- a-InGaZnO4 (6.9 OH/nm²), W atom (in F5W; bonded to 5 F, and to 2 O of the surface) of the adsorbed product of the step O-H* + WF6 → O-WF5* + HF, adsorbed at a surface density of 0.86 × 10¹⁴ per cm²: r2SCAN+rVV10 (remark: one small patch, and a learned potential made the glass; the surface is metastable, as it has a lower form; the product may have lower forms) shortest W-F bond distance 1.85 Å, d_max(W–F) 2.12 Å, shortest W(adsorbate)–O(surface) bond length 1.79 Å, maximum bond length r_max(W–O_surf) 2.05 Å, Δz above the uppermost heavy atom of the adsorbate-free surface 0.0 Å
- hydroxylated α-Al2O3(0001), with 15.3 bridging OH per nm², W atom (in F5W; bonded to 5 F, and to O of the surface) of the adsorbed product of the step O-H* + WF6 → O-WF5* + HF, coverage 0.73 per nm²: r2SCAN+rVV10 (remark: the product may have lower forms) shortest W-F bond distance 1.86 Å, d_max(W–F) 1.89 Å, d(W–O_surf) 1.78 Å, Δz above the uppermost heavy atom of the adsorbate-free surface 2.3 Å